Simulation summary

## a single Ti adatom on bare MgO(100)
r2SCAN+rVV10 results
shortest distance to an O atom at the most stable adsorption site: 1.94 Å
adsorption height at the most stable site, measured from the clean surface's topmost atom: 2.18 Å
Bader charge at the preferred adsorption site: 0.05 e
absolute value of the Hirshfeld-projected spin moment on the adatom, most stable site: 1.88 μ_B